Computed values

Task: estimate the LAK on r2SCAN geometries result for an O atom (neighbours Zn at 1.98 Å (which has 4 O), Zn at 2.00 Å (4 O), In at 2.17 Å (6 O), In at 2.22 Å (6 O); 4.87 Å from the defect) at interstitial H (charge 0; as H on metal; nearest metals Zn at 1.7 Å, Zn at 2.0 Å, Ga at 2.6 Å, Ga at 3.3 Å and In at 3.3 Å) in amorphous In-Ga-Zn oxide (In:Ga:Zn = 1:1:2) (remark: a learned potential made the glass; the structure isn't a minimum in HSE06; this form is never the stable one in HSE06).
Answer: s-projected atomic spin population (PAW sphere) 0.002 electrons and p spin population ρp inside the atom's PAW sphere 0.057 electrons

Q: What does r2SCAN give for an In atom (neighbours O at 2.10, 2.13, 2.15, 2.22 and 2.23 Å; nearest metal Ga at 2.99 Å; 4.42 Å from the defect) at an O vacancy (charge +1; the missing O was bonded to 3 In; nearest metals In at 1.8 Å, In at 2.1 Å, In at 2.3 Å, In at 3.1 Å and Ga at 3.3 Å) in amorphous mixed oxide of indium, gallium and zinc in the atomic proportions 2:1:1 (remark: a learned potential made the glass; it may ionize in a larger cell; this form is never the stable one in HSE06)?
A: The s-projected atomic spin population (PAW sphere) is 0.011 electrons, the p spin population ρp inside the atom's PAW sphere is 0.006 electrons and the d-orbital spin population in the atom's PAW sphere is 0.001 electrons.